DFT results

With PET-OMAD-S (machine-learned potential), we obtain for the (112̄0) Al₄P₂AsSb surface in R3m, rhombohedral (8.0 Å thick) a γ_surf of 0.73 J m-2.
Calculations on W₃Ge₂Si₄ in C2/m, monoclinic with DFT (LDA) yield a minimum nearest-neighbour distance of 2.575 Å.
Calculations on Ta₂ScYO₈ in P2, monoclinic with DFT-r2SCAN (remark: doubtful) yield an effective mass of electrons of 1.83 m0.
With PBE+D3, we obtain for I substituting for Se (next to 1 Cu and 3 In) in CuInSe2 in R3m (25% I) (remark: doubtful) a density of states N(E) averaged over approximately EF ± 0.4 eV of 0.427 states/eV per atom.